First-principles data

PbSnZnCdAs4 [I-4] by HSE06 hybrid DFT (remark: doubtful: it includes the strain energy of another functional's geometry) => alloy formation enthalpy from the I-4 parent compounds CdZnSn2As4 and CdZnPb2As4 2.929 meV/atom